First-principles data

formula, symmetry, system, theory, remark, result
AlNbO4, P2/c, "neutral O vacancy (next to 2 Al and 1 Nb), 48-atom cell", r²SCANh, -, calculated width of the largest electronic gap close to EF 2.579 eV; calculated gap between the highest occupied and lowest unoccupied levels 1.805 eV
RuCaBa2O6, Fm-3m, "substitutional Cd impurity at the Ca site, on 1 of 4 sublattice sites", r²SCAN, not the ground state, length of lattice vector a 8.335 angstrom; average distance from the impurity site to the 6 nearest atoms 2.243 angstrom; per-atom volume change ΔV/V0 -0.307 %
CdBa2Se3, Pnma, "substitutional Bi impurity at the Cd site, on 1 of 8 sublattice sites", MS0, doubtful: it includes the strain energy of another functional's geometry, ΔE_sub 2.34 eV
Sn4SbP2, R-3m, -, PET-OMAD-S (machine-learned potential), -, volume 24.4 Å^3/atom
Y6SbTe3S2, C2/m, -, LDA, -, electronic DOS in a window of about ±0.4 eV centered on the Fermi energy 0.423 states/eV per atom
NiFr2Cl6(110) slab, Fm-3m, 7.3 Å thick layer, HSE06, -, surface formation energy 0.10 J m-2
tantalum digermanide (TaGe2), P6222, "(0001) facet, 9.0 Å thick layer", r²SCAN, -, electronic DOS in a window of about ±0.2 eV centered on the Fermi energy 0.708 states/eV per atom
3R-cuprous aluminate, -, "substitutional Ga impurity at the Al site, on 1 of 7 sublattice sites", PET-OMat-S (machine-learned potential), -, ΔE_sub 3.14 eV
V7Ti5, P-3m1, "substitutional Ta impurity at the Ti site (next to 6 V), on 1 of 15 sublattice sites", PBEsol, -, ΔE_sub -0.31 eV
MnCsF4, P4/n, "substitutional Zn impurity at the Mn site, on 1 of 4 sublattice sites", PBEsol, -, total magnetic moment per cell 11 μB; largest local spin magnetic moment μ_spin 3.138 μB
Al2Cu3Ag(11-20) slab, P3m1, 6.9 Å thick layer, EAM (force field), -, surface formation energy 1.38 J m-2
Zr2N2Te, Cmcm, -, r²SCAN, -, mass per unit volume 6.698 g/cc; mean nearest-neighbor separation 2.348 angstrom; average distance from Te to its 12 nearest neighbors 3.249 angstrom
LaIrGa3, I4mm, "(100) surface, 6.4 Å film", PBEsol, doubtful, electronic DOS in a window of about ±0.2 eV centered on the Fermi energy 0.688 states/eV per atom
Mo2ZrHf3Si4, Amm2, -, PET-MAD-S 1.6 (machine-learned potential), -, formation enthalpy -0.85 eV atom⁻¹
L12 Fe3Ge, -, -, PBEsol, -, calculated Eg 0.00 eV
WNb2TaS8, Imm2, "neutral W-on-Nb antisite, calculated in a cell of 24 atoms", rVV10, "doubtful: the cells may differ in a second way, such as a distortion that only some of them made, so their differences needn't come from the stated change", electronic DOS in a window of about ±0.4 eV centered on the Fermi energy 0.540 states/eV per atom
CoAuS2, P63/mmc, "substitutional Ir impurity at the Co site, on 1 of 8 sublattice sites", r²SCAN, -, length of lattice vector a 3.387 angstrom; c-axis length 13.83 angstrom; average distance from the impurity site to the 6 nearest atoms 2.332 angstrom; per-atom volume change ΔV/V0 1.975 %
HfPt6Cu, P4/mmm, "Ni substituting for Cu, 1 in 4", HSE03, doubtful, total magnetic moment per cell 2.366 μB
Zn2Cu4Ca, -, "(101)-oriented film, approximately 8 Å thick, indexed in the unit cell of the ordered structure", SCAN+rVV10, -, electronic DOS in a window of about ±0.2 eV centered on the Fermi energy 0.391 states/eV per atom
AlB6N4P3, R3m, -, r²SCAN, -, formation enthalpy -0.54 eV atom⁻¹
Li2KAs(010) slab, Pmmn, 9.9 Å thick layer, MS2, doubtful: it includes the strain energy of another functional's geometry, surface formation energy 0.43 J m-2
Ga5As4Sb(100) slab, I-4, 13.6 Å thick layer, HSE06, -, EA 3.41 eV
manganese hexafluorotitanate (MnTiF6), Fm-3m, "(001) facet, 4.0 Å thick layer", PBEsol, -, ionization potential (IP) 6.40 eV
CaPb4S5, Immm, "(100) surface, 8.3 Å film", SG4, -, EA 2.78 eV